First-principles data

According to PBEsol ΔSCF on HSE06 geometries, a Si atom (bonded to 4 O at 1.59 to 1.63 Å; bonded to the added O; 4.3 Å into the amorphous SiO2 from the interface) at a Si dangling bond (backed by three O) with added OH (charge 0; 4.5 Å into the amorphous SiO2 from the interface) in a stack of (110)Si/SiO2 structure (remark: atoms' shifts narrowly missed their lab check; one small model of the interface; the frozen core made Si's shifts 12% too large in test molecules) has a Si 2p core-level shift relative to the same atom in the defect-free structure of 0.22 eV, a ΔEB^initial(Si 2p) vs. the same atom without the defect of 0.13 eV and a screening part of the defect-induced Si 2p core-level shift (same atom, with vs. without the defect) of 0.09 eV.
At the harmonic transition-state theory on optB88-vdW//rev-vdW-DF2 level, the reaction NiCp(NO)* → Ni(Cp)* + NO* on Si-terminated NiSi2(111) precovered with 5.2 CH3 per nm² (1.15 nm² surface supercell) (remark: the same calculation in rev-vdW-DF2 missed its lab check on clean surfaces' barriers; may be too fast, as any rise to the separated fragments isn't counted) shows a lg(k_fwd/s⁻¹) at 200 °C of 7.4, a lg(k_fwd/s⁻¹) at 300 °C of 8.5, a lg(k_fwd/s⁻¹) at 400 °C of 9.3 and a log10 of the reactive sticking coefficient at 300 °C, neglecting site blocking by the layer of 0.0.
According to harmonic transition-state theory on r²SCAN+rVV10//rev-vdW-DF2, the reaction Al(CH3CH(CH2)CH3)2(Cp)* → Al(CH3CH(CH2)CH3)2* + (Cp)* on Al-terminated NiAl(100) (remark: the same calculation in rev-vdW-DF2 missed its lab check on barriers; a bond is so stretched that an adsorbate may be little more than its pieces; an adsorbate's ring lies on the surface, and has nearly left its metal; the barrier may be far too high, as the path may not begin at the reactant's lowest pose; the path may not begin at the reactant's pose) has a lg(k_fwd/s⁻¹) at 200 °C of -0.8, a lg(k_fwd/s⁻¹) at 300 °C of 1.6 and a lg(k_fwd/s⁻¹) at 400 °C of 3.3.
At the r²SCAN+rVV10//rev-vdW-DF2 level, AlI3(ads) → AlI2(ads) + I(ads) on acac-precovered (2.5 nm⁻²) Al/Sc-terminated Al3Sc(111) (2.03 nm² cell, acac: acetylacetonate) (remark: the same calculation in rev-vdW-DF2 missed its lab check on clean surfaces' barriers; the layer rearranges into a higher form than its reference, and a lower one may exist; any barrier to entering the layer is left out) shows an ETS − E(gas-phase reactant) of -1.62 eV.
According to r²SCAN+rVV10, the band of the rock of CH3 bonded to Si (mixed with the antisymmetric Si-C stretch of CH3 bonded to Si; the 2nd highest in wavenumber of 3 such; 2 modes per cell) at the reacting site after the step N-H* + SiMe3(NMe2) → N-SiMe3* + HNMe2 on aminated monoclinic HfO2(001) with 3.8 bridging NH2 and 3.8 bridging OH per nm² (1.1 nm² supercell) (remark: such values missed their lab check in r2SCAN+rVV10; the product may have lower forms) has an intensity-weighted mean harmonic frequency of 752 cm⁻¹ and a harmonic wavenumber after deuteration (H → D) of 618 cm⁻¹.
According to PBEsol (partly with r²SCAN force constants) + T-matrix and Boltzmann transport, interstitial H in zinc-blende AlP (space group F-43m) (charge -1, no free-carrier scattering, 1e20 defects/cm³) (remark: the same calculation in r2SCAN missed its lab check on dopants that give free carriers; the defect's scattering is probably a little low; rough, as an atom is too loosely held to be harmonic) has a mean inverse phonon lifetime at 1 THz from defect-induced force-constant changes alone of 120 ns⁻¹, a mean inverse phonon lifetime at 1.5 THz from defect-induced force-constant changes alone of 29 ns⁻¹, a mean inverse phonon lifetime at 2 THz from defect-induced force-constant changes alone of 17 ns⁻¹, a mean inverse phonon lifetime at 3 THz from defect-induced force-constant changes alone of 43 ns⁻¹, a mean inverse phonon lifetime at 4 THz from defect-induced force-constant changes alone of 77 ns⁻¹ and a mean inverse phonon lifetime at 6 THz from defect-induced force-constant changes alone of 32 ns⁻¹.
According to HSE06 on r²SCAN geometries, an O atom (bonded to 1 In and 3 Zn; 2.86 Å from the defect) at an O vacancy holding one H (charge +1; as H on metal; the missing O was bonded to 1 Ga and 3 Zn; nearest metals Zn at 1.9 Å, Zn at 1.9 Å, Ga at 2.4 Å, Zn at 3.0 Å and Ga at 3.4 Å) in amorphous 1:3:2 indium-gallium-zinc oxide (remark: such values missed their lab check; a learned potential made the glass) has a ¹⁷O quadrupolar coupling constant C_Q of 3.11 MHz.
At the HSE06 ΔSCF on r²SCAN geometries level, an In atom (with a share of the trapped electrons; neighbours O at 2.19 and 2.22 Å; nearest metal Ga at 3.28 Å; 2.49 Å from the defect) at an O vacancy holding one H (charge -1; as H on metal; the missing O was bonded to 1 In and 2 Ga; nearest metals Ga at 1.8 Å, Ga at 2.0 Å, In at 2.5 Å, Zn at 3.3 Å and Ga at 3.4 Å) in amorphous 1:4:1 indium-gallium-zinc oxide (remark: not checked against measurements; a learned potential made the glass; it may ionize in a larger cell; metals trap two of the electrons, and in HSE06 such forms are almost never as stable as charge +1; without the cell's charged background, about 0.2 eV higher per unit of positive charge) shows an In 3d binding energy relative to the average for indium in the defect-free film of -1.15 eV.
According to DFT-HSE06, a substitutional Zn impurity at the Y site in cubic Y2O3 (charge 0, spin 1/2, on the Y site with 6 O at a mean 2.28 Å, about C1 symmetry, nucleus: Y with 6 O at 2.23 to 2.37 Å, 2.37 Å from the atom with the most spin) (remark: a lower, rearranged state exists; the isotropic part lacks core polarization) has an A_iso(⁸⁹Y) of 5.17 MHz and an Y-89 axial HFCC b (A∥ = a_iso + 2b) of 0.20 MHz.
According to rev-vdW-DF2 on r²SCAN+rVV10 geometries, one N atom on free-standing graphene with a six-atom hole (one ring) whose 6 rim atoms each carry one H (at its landing site) (remark: bonds of the sheet break open) has a M_tot (spin) of 1 μB.
According to HSE06-D3(BJ)//r²SCAN+rVV10, the reaction O-H* + FeCp2 → O-Fe(C5H5)* + CpH (first ligand exchange) on alpha-cristobalite SiO2 (101) surface, single silanol coverage 4.9 /nm² (surface cell area 1.63 nm²) (remark: not checked against measurements; the path was followed in a higher electronic state) has a reaction energy from separated reactants to adsorbed products, before desorption of 0.34 eV and a product desorption energy of 0.02 eV.
At the r²SCAN+rVV10 level, atomic Br on the unpassivated (-111) facet of m-ZrO2 (coverage of 0.75 nm⁻²) shows a length of the shortest adsorbate-to-surface Br-Zr bond of 2.87 angstrom.